When a film, in (001) orientation, of IrGeSe (about 14 Å thick (on the ordered crystal's own axes)) is calculated with N12, the vacuum work function is 4.39 eV. When the NbTi8 (110) surface (I4/mmm, no. 139) (18.4 Å film) is calculated with GGA-PBEsol, the vacuum work function is 4.28 eV. When the Sn4InCu2Au (11-20) surface (P-3m1, no. 164) (10.8 Å film) is calculated with HSE, the vacuum work function is 4.34 eV. When the InCoRhSc (110) surface (F-43m, no. 216) (8.8 Å film) is calculated with HSE, the vacuum work function is 4.06 eV. We ran HSEsol on the (010) surface of Y3GaSe2 (Immm) (5.7 Å film) (remark: doubtful) and found that its vacuum work function is 3.29 eV. When the Fe2YGeP (100) surface (I4mm, no. 107) (7.7 Å film) is calculated with LDA (remark: doubtful), the vacuum work function is 4.51 eV. We ran mBEEF on the InPd3 (100) surface (Pmmn, no. 59) (6.9 Å film) and found that its vacuum work function is 4.76 eV. When the TiW2HfO8 (001) surface (Immm, no. 71) (10.3 Å film) is calculated with BEEF-vdW, the vacuum work function is 5.14 eV. We ran r²SCAN on a film, in (101) orientation, of PtRu2Sc3 (about 12 Å thick ({310} on the underlying cubic axes)) and found that its vacuum work function is 3.31 eV. When the (101) surface of Hf5Fe4Cu (P4/mmm) (9.1 Å film) is calculated with HSE, the vacuum work function is 3.84 eV. When the Pd2RhV2 (001) surface (I4/mmm, no. 139) (9.4 Å film) is calculated with r2SCAN+D3(BJ), the vacuum work function is 4.31 eV. When the AlMn2O6 (10-10) surface (P-31m, no. 162) (16.3 Å film) is calculated with r²SCAN, the vacuum work function is 6.38 eV. We ran r²SCAN on the AlCu2Y3 (110) surface (P4/mmm, no. 123) (7.3 Å film) and found that its vacuum work function is 3.43 eV. We ran HSE on the (100) surface of SnHgS2 (P-1) (3.7 Å film) and found that its vacuum work function is 5.77 eV. We ran HSE on the GaScMg (10-10) surface (P63/mmc, no. 194) (16.4 Å film) and found that its vacuum work function is 3.89 eV. When the ZrNi2Ge2 (100) surface (I4/mmm, no. 139) (7.6 Å film) is calculated with HSE12s, the vacuum work function is 4.48 eV. When the AlAg2 (100) surface (C2/c, no. 15) (7.1 Å film) is calculated with r²SCAN (remark: doubtful), the vacuum work function is 4.30 eV. We ran HSE on the GaCuAu4 (010) surface (Cmmm, no. 65) (16.3 Å film) and found that its vacuum work function is 4.79 eV. We ran GGA-PBEsol on the In5Ir2Ba (100) surface (Immm, no. 71) (4.3 Å film) and found that its vacuum work function is 3.25 eV. When the Y2PTe (11-20) surface (R-3m, no. 166) (6.1 Å film) is calculated with r²SCAN, the vacuum work function is 3.22 eV. When the Ir3V (10-10) surface (P63/mmc, no. 194) (9.4 Å film) is calculated with GGA-PBEsol, the vacuum work function is 5.26 eV. When the neutral ruthenium vacancy in a sheet of RuS (36-atom cell) is calculated with WC (remark: doubtful), the vacuum work function is 4.69 eV. We ran GGA-PBEsol on the (100) surface of Zr3CoBi (P21/m) (13.5 Å film) and found that its vacuum work function is 3.72 eV. When the CoV8 (110) surface (I4/mmm, no. 139) (12.3 Å film) is calculated with r2SCAN+rVV10, the vacuum work function is 5.02 eV.